DFT results

When thermal ALD growth of ruthenium on the Ru(10-15) surface by sequential exposure to Ru(C<sub>6</sub>H<sub>6</sub>)(1,3-cyclohexadiene) and HCOOH (doses: 10 Pa for 2 s then 100 Pa for 10 s, with 5 s purges, chd: 1,3-cyclohexadiene) is calculated with a mean-field microkinetic model on optB88-vdW//rev-vdW-DF2 (worse than guessing on published processes) (remark: this model missed its lab check; every site acts as a step edge in the model; the precursor already loosens a ligand as it lands; the model has no sink for the precursor's carbon, so any that stays limits growth; unlimited, CVD-like growth from an endless supply of gas, with solid C favoured), the net Ru gain per ALD cycle at a substrate temperature of 400 °C is 30 atoms/nm². We ran a mean-field microkinetic model on rev-vdW-DF2 (worse than guessing on published processes) on thermal ALD of RuSi on Ru/Si-terminated CsCl-type RuSi(110) from RuCl4, then SiH3CH3 (doses: 10 Pa for 2 s then 100 Pa for 10 s, with 5 s purges) (remark: this model missed its lab check; growth from the precursor alone may be false; saturation is unsure, as dense layers rebuild the surface; unlimited, CVD-like growth from an endless supply of gas, off the film's composition, with solid C favoured; the outcome rests on a by-product's vapour pressure, which is very unsure) and found that its net Ru gain per ALD cycle at a substrate temperature of 400 °C is 6.5 atoms/nm² and its net Si gain per ALD cycle at a substrate temperature of 400 °C is 9.7 atoms/nm².